compound  case  functional  remark  W 4f7/2 binding energy shift relative to W bonded to 6 F in gas-phase WF6 [eV]
(101) face of alpha-cristobalite SiO2 carrying 4.9 hydroxyls per square nanometre as single silanols  W atom (in F4W; bonded to 4 F, and to 2 O of the surface) of the adsorbed product of the step O-H* + O-WF5* → (O)2WF4* + HF (earlier: WF6 binds at O-H and loses F as HF), 0.61 nm⁻² coverage  HSE06 ΔSCF on r2SCAN+rVV10 geometries  not checked against measurements; the product may have lower forms; less sure, as electrons probably drifted into a level that the hole pulls down; less sure for a transition metal in a compound  -2.30